* reduced-density amorphous InGaZnO₄ (ρ = 5.53 g cm⁻³), In atom (with a share of the trapped electrons; neighbours O at 2.14, 2.20, 2.20 and 2.47 Å; nearest metal Ga at 2.60 Å; 1.71 Å from the defect) at an O vacancy (charge 0; the missing O was bonded to 1 In and 2 Ga; nearest metals Ga at 1.5 Å, In at 1.7 Å, Ga at 2.5 Å, Zn at 3.3 Å and In at 3.4 Å): HSE06 on r2SCAN geometries (remark: such values missed their lab check, which had only other elements; a learned potential made the glass) ¹¹⁵In quadrupole coupling C_Q (eQV_zz/h) 393 MHz, EFG asymmetry parameter η 0.33
* α-quartz SiO2 (P3221), Mg on Si's site next to a vacancy of O, charge -1, spin 1/2, about C1 symmetry, nucleus: O with 1 Si at 1.56 Å and 1 Mg at 1.84 Å, 3.38 Å from the atom with the most spin: HSE06 ¹⁷O Fermi contact term -13.6 MHz, axial component of the ¹⁷O hyperfine tensor, (A∥ − A_iso)/2 -2.98 MHz, electric quadrupole interaction constant eQV_zz/h of O-17 -2.60 MHz, EFG asymmetry parameter η 0.07, net spin within the atom's Voronoi cell 0.021 electrons, net s-electron spin within the atom's projector augmented-wave sphere 0.002 electrons
* wurtzite GaN with B on 4.17% of the cation sites, stress-free, one quasi-random Ga46B2N48 cell, uniform polarization reversal through the layered hexagonal structure: LDA (remark: the same calculation in r2SCAN+rVV10 missed its lab check; real films switch at far lower fields) intrinsic coercive field for forward switching, from the steepest slope of the energy path 39.1 MV/cm, backward intrinsic coercive field (maximum-slope estimate from the switching path) 39.1 MV/cm
* cubic NiAl (Pm-3m), cleavage on the (211) plane, stepped cut, 4.95 × 8.09 Å cell: RPBE on rescaled r2SCAN geometries (remark: not checked against measurements) work of cleavage into two relaxed surfaces with the energetically most favourable structure found at the r2SCAN level 3.36 J m-2